DFT results

* amorphous InGaZnO4, In atom (bonded to 5 O and 1 H; to 5 O without the defect; 2.08 Å from the defect) at interstitial H (charge -1; as H on metal; nearest metals In at 2.1 Å, In at 2.1 Å, Zn at 2.7 Å, Ga at 2.7 Å and In at 2.7 Å): r2SCAN (remark: not checked against measurements; a learned potential made the glass; usually not the lowest form at this charge; without the cell's charged background, about 0.2 eV higher per unit of positive charge; with the core hole its sign may differ) initial-state chemical shift of the In 1s binding energy from its mean in the defect-free film -0.05 eV, In 1s binding energy shift without final-state effects, relative to the same atom in the absence of the defect -0.30 eV